DFT results

According to PET-OMAD-S (machine-learned potential), TiMo3CN3 [P3m1] ((0001) plane strained biaxially by -0.8%) has an E(ε) − E(0) of 2.407 meV/atom and a mean in-plane normal stress in the tension-positive convention of -4.971 GPa.

At the Stillinger-Weber (force field) level, Cd2Hg2SeTe3 [R3m] ((0001) plane strained biaxially by -0.75%) shows an E(ε) − E(0) of 0.925 meV/atom and a mean in-plane normal stress in the tension-positive convention of -0.612 GPa.

According to PET-OMat-S (machine-learned potential), Mn2PdZn [P4/mmm] ((001) plane strained biaxially by -1.2%) (remark: not the ground state) has an E(ε) − E(0) of 1.238 meV/atom and a mean in-plane normal stress in the tension-positive convention of -1.090 GPa.

At the PET-OMAD-S (machine-learned potential) level, kesterite Cu2ZnSnSe4 [I-4] (uniaxial strain ε = -4.5% along [001]) shows an E(ε) − E(0) of 5.151 meV/atom and a uniaxial stress (tension positive) of -1.501 GPa.

According to DFT (PBEsol), CdHg2Te3 [Imm2] ((001) plane strained biaxially by -1.2%) has an E(ε) − E(0) of 1.252 meV/atom and a mean in-plane normal stress in the tension-positive convention of -0.476 GPa.

At the GFN1-xTB (tight binding) level, Bi8Se3S [P3m1] (uniaxial strain ε = +1.6% along [0001]) (remark: doubtful: it relaxed to a cell whose proportions differ from the given one's by over 8%) shows an E(ε) − E(0) of 0.532 meV/atom and a uniaxial stress (tension positive) of 0.456 GPa.

According to rev-vdW-DF2, PtZnO2 [P4/nmm] ((001) plane strained biaxially by -1.5%) has an E(ε) − E(0) of 9.299 meV/atom and a mean in-plane normal stress in the tension-positive convention of -7.973 GPa.

At the PET-MAD-S 1.6 (machine-learned potential) level, Zr3TiPt4Si4 [Pm] (under biaxial strain of +2% in the (001) plane, other dimensions fixed) shows an E(ε) − E(0) of 14.85 meV/atom and a mean in-plane normal stress in the tension-positive convention of 7.166 GPa.

According to GFN1-xTB (tight binding), 2H-SiC [P63mc] (-3% uniaxial strain along [1-100]) has an E(ε) − E(0) of 11.49 meV/atom and a uniaxial stress (tension positive) of -10.84 GPa.

According to MS2, rhombohedral Sb [R-3m] (uniaxial strain ε = +1% along [11-20]) has an E(ε) − E(0) of 0.529 meV/atom and a uniaxial stress (tension positive) of 0.569 GPa.

At the CHGNet 0.3.0 (machine-learned potential) level, AuCuSn2 [Pnnm] (uniaxial strain ε = +1% along [001]) shows an E(ε) − E(0) of 0.073 meV/atom and a uniaxial stress (tension positive) of 0.106 GPa.

At the PET-OMat-S+D3(BJ) (machine-learned potential) level, YScAlN3 [P3m1] (+1.6% uniaxial strain along [1-100], other dimensions held) shows an E(ε) − E(0) of 3.186 meV/atom and a uniaxial stress (tension positive) of 5.560 GPa.